1. O2Si [P3_121]: LDA lattice constant a 4.877 Å, lattice constant c 5.382 Å; vs lab value: a = 4.913, c = 5.405 Å (quartz, 298 K)
2. Br6SnZn [R3]: PBE+D3(BJ) lattice constant a 6.587 Å, lattice constant c 18.77 Å, density 4.686 g/cm³, mean distance to the nearest neighbour 2.630 Å, mean spacing of the layers 6.257 Å
3. FeCoB [Fmmm]: PBEsol lattice constant a 4.134 Å, lattice constant b 6.944 Å, lattice constant c 7.123 Å
4. AgAu [R-3m]: PBE lattice constant a 2.930 Å, lattice constant c 14.49 Å
5. SeTeZn2 [P3m1], point defect Al_Zn (next to 1 Se and 3 Te), dopant: Al, 12.5%: r2SCAN lattice constant a 4.200 Å, lattice constant c 6.848 Å, mean distance from the doped site to its 4 nearest neighbours 2.583 Å, change in volume per atom 2.003 %
6. AgCuS [Pnma], point defect P_S, dopant: P, 12.5%: PBEsol lattice constant a 7.961 Å, lattice constant b 3.865 Å, lattice constant c 6.656 Å, mean distance from the doped site to its 5 nearest neighbours 2.330 Å, change in volume per atom 0.519 %
7. Ge7Sn [Pmn2_1]: r2SCAN lattice constant a 4.084 Å, lattice constant b 13.47 Å, lattice constant c 7.075 Å
8. MoReS4 [Pm]: r²SCAN+D3(BJ) lattice constant a 5.522 Å, lattice constant b 3.149 Å, lattice constant c 6.383 Å, density 6.408 g/cm³, mean distance to the nearest neighbour 2.381 Å, β of the conventional cell 106.7 °
9. AlInP2 [P-4m2]: PBEsol lattice constant a 4.008 Å, lattice constant c 5.662 Å
10. AlO4P [P2_1]: PBEsol lattice constant a 5.038 Å, lattice constant b 8.424 Å, lattice constant c 5.117 Å, density 2.141 g/cm³, mean distance to the nearest neighbour 1.566 Å, β of the conventional cell 119.4 °; vs lab value: AlO4P (berlinite, P3121): density 2.64 g/cm³ (natural crystal)
11. AlNi [R-3m]: PBEsol lattice constant a 2.701 Å, lattice constant c 11.58 Å
12. SeTe3Zn4 [Amm2], point defect Ga_Zn (next to 1 Se and 3 Te), dopant: Ga, 12.5%: PBEsol lattice constant a 4.239 Å, lattice constant b 8.530 Å, lattice constant c 12.01 Å, mean distance from the doped site to its 4 nearest neighbours 2.672 Å, change in volume per atom 2.244 %
13. MgO2Zn [R3m], point defect Cl_O (next to 3 Mg and 1 Zn), +3% equibiaxial strain in (0001) ∥ cubic {111}, replacing 1 in every 14: PBE lattice constant a 3.369 Å, lattice constant c 16.03 Å, mean distance from the doped site to its 4 nearest neighbours 2.442 Å, change in volume per atom 2.969 %
14. HfZrS4 [P2/m], As substituting for S (next to 1 Hf and 2 Zr), under +2% of biaxial strain in the (100) plane ({0001} on the underlying hexagonal axes), 1 in 16: PBE+D3(BJ) lattice constant a 5.622 Å, lattice constant b 3.694 Å, lattice constant c 6.395 Å, mean distance from the doped site to its 3 nearest neighbours 2.689 Å, change in volume per atom -1.325 %
15. LiMg2Ga [Fm-3m], Ag substituting for Li, 1 in 8: LDA lattice constant a 6.537 Å, mean distance from the doped site to its 8 nearest neighbours 2.779 Å, change in volume per atom 0.336 %
16. CaBiS2F [P4/nmm]: PBE+D3(BJ) lattice constant a 3.923 Å, lattice constant c 13.72 Å, density 5.224 g/cm³, mean distance to the nearest neighbour 2.510 Å, mean spacing of the layers 13.72 Å